First-principles data

Cd4HgZnS6 (space group P3m1), neutral Cd self-interstitial (Cd_i), 36-atom host supercell
functional: DFT-HSE06
calculated largest spacing between adjacent energy levels near the Fermi level: 1.330 eV
calculated HOMO-LUMO gap: 1.330 eV

Li2InAlSe4 (space group I-42m), neutral Al-on-In antisite (AlIn), 40-atom host supercell
functional: HSEsol
calculated largest spacing between adjacent energy levels near the Fermi level: 2.488 eV
calculated HOMO-LUMO gap: 2.488 eV

Ca2Al2O5 (space group Ima2), Rh substituting for Al (4-fold site), 1 in 8
functional: DFT (LDA)
calculated largest spacing between adjacent energy levels near the Fermi level: 1.785 eV
calculated HOMO-LUMO gap: 0.097 eV

Li7TaO6 (space group R3), substitutional Si on the Li site (SiLi) (site 3 of 3), doped with 3.57% silicon
functional: r²SCAN+rVV10
calculated largest spacing between adjacent energy levels near the Fermi level: 2.198 eV
calculated HOMO-LUMO gap: 1.020 eV

ScInAl2N4 (space group R-3m)
functional: DFT-HSE06
calculated largest spacing between adjacent energy levels near the Fermi level: 2.556 eV
calculated HOMO-LUMO gap: 2.556 eV

SiO2 (space group C2/m)
functional: DFT-r2SCAN
calculated largest spacing between adjacent energy levels near the Fermi level: 6.319 eV
calculated HOMO-LUMO gap: 6.319 eV
measured: SiO2 (phase not stated): band gap 9.0 eV (indirect)

CsAgAu2Se2 (space group C2/m), neutral Se-on-Ag antisite (SeAg), 36-atom host supercell
functional: HSEsol
calculated largest spacing between adjacent energy levels near the Fermi level: 2.101 eV
total spin magnetic moment of the cell: 1 Bohr magnetons
largest atomic spin magnetic moment: 0.105 Bohr magnetons

AsO2, substitutional P on the O site (PO) (site 1 of 3) in a sheet, 1 out of 16
functional: optPBE-vdW
calculated largest spacing between adjacent energy levels near the Fermi level: 2.007 eV
calculated HOMO-LUMO gap: 1.025 eV